Simulation summary

[r²SCAN+rVV10] single Rh adatom on the clean (0001) surface of α-quartz SiO₂, reconstructed into siloxane bridges (remark: the adatom is metastable, as it's lower once it enters or rearranges the surface; functionals disagree on its spin): distance to the closest O atom at the energetically most favorable site = 2.67 angstrom, elevation above the unadsorbed surface's outermost atom at the energetically lowest site = 1.86 angstrom, Bader partial charge at the energetically preferred site = 0.05 e, absolute Hirshfeld spin moment of the adatom at its most stable site = 2.77 μ_B